First-principles data

According to MACE-MPA-0 (machine-learned potential), the hafnium tin oxide Hf3SnO8 (P2) has a ΔH_f of -3.2 eV per atom.
At the DFT-r2SCAN level, In2Al3P4Sb (R3m) shows a ΔH_f of -0.4 eV per atom.